Simulation summary

Experiment gives CuAlTe2 (I-42d) a band gap of 2.06 eV (chalcopyrite, 300 K). Calculations on CuAlTe2 [I-42d] with HSEsol yield a calculated smallest direct gap of 2.101 eV.

With PBEsol, we obtain for ZnAgPdBa [R3m, #160] a resistivity times mean free path, ρλ (mean over directions) of 17.38 10⁻¹⁶ Ω m², a resistivity times mean free path, ρλ (in the basal plane) of 14.39 10⁻¹⁶ Ω m², a resistivity times mean free path, ρλ (along c) of 29.78 10⁻¹⁶ Ω m², a Poisson's ratio (Hill average) of 0.317, a longitudinal speed of sound in a polycrystal of 3.307 km/s and a transverse speed of sound in a polycrystal of 1.711 km/s.